Computed values

KPb2Mg2V3O12 (I4_1/acd) / r2SCAN+U / ρ: 5.30 g/cm³ / decomposition energy (negative if stable): -1 meV per atom
Cs7B12H12 (Pm-3) / r2SCAN / ρ: 2.18 g/cm³ / decomposition energy (negative if stable): 17 meV per atom / cohesive energy (E_coh): 3.80 eV atom⁻¹ / DOS at the Fermi level: 0.13 per eV per atom
Cs2CuNbTe4 (Fddd) / r2SCAN / ρ: 4.76 g/cm³ / decomposition energy (negative if stable): 2 meV per atom / cohesive energy (E_coh): 3.44 eV atom⁻¹
Li2Lu2Y4N7 (R3m) / r2SCAN / ρ: 6.85 g/cm³ / decomposition energy (negative if stable): 57 meV per atom / cohesive energy (E_coh): 5.75 eV atom⁻¹ / DOS at the Fermi level: 0.37 per eV per atom